## clean Mo(110) surface versus an a-SiO2 surface with 4.1 OH groups per nm², initial uptake of MoCl5 after the inhibitor 1-hexyne (100 Pa; a layer with a one-molecule gap in each cell wherever it stays), p_precursor = 10 Pa
transition-state theory on rev-vdW-DF2//r2SCAN+rVV10 (no better than guessing on published processes) results
remark: this method missed its lab check on sticking probabilities; first steps on ideal surfaces, not a film's selectivity; one patch of a glass that a learned potential made; the limits are for a further step that takes 1 s or no time; the slab has a lower form; this approach missed its lab check on selectivity; uptake on Mo(110) is rough; uptake on SiO2 may be too low
lower limit of log10 of the uptake-rate ratio Mo(110)/SiO2 at 550 °C: -4.4
upper end of the range of log10(rate on Mo(110) / rate on SiO2) for uptake at 550 °C: -1.5